{"formula": "hexagonal Mg15Y intermetallic", "sg": "#187", "case": "zinc replacing magnesium (site 5 of 5), 1 in 30", "xc": "HISS", "mean density of states in a window of roughly ±0.4 eV centred on E_F [states/eV per atom]": 0.376}
{"formula": "triclinic SnAsTe3", "sg": "#2", "case": "iodine replacing tellurium (4-fold site), 1 in 18", "xc": "hybrid DFT (HSE06)", "mean density of states in a window of roughly ±0.4 eV centred on E_F [states/eV per atom]": 0.295}
{"formula": "tetragonal Ti2WAgAl8 intermetallic", "sg": "#99", "case": "germanium replacing aluminum (next to 8 Al and 4 W), 1 in 16", "xc": "DFT (PBEsol)", "mean density of states in a window of roughly ±0.4 eV centred on E_F [states/eV per atom]": 0.556, "largest local magnetic moment (spin contribution) [μ_B]": 0.019}
{"formula": "VIr3", "sg": "Pm-3m", "case": "Zr substituting for V, 25% Zr", "xc": "HSEsol", "mean density of states in a window of roughly ±0.4 eV centred on E_F [states/eV per atom]": 0.335}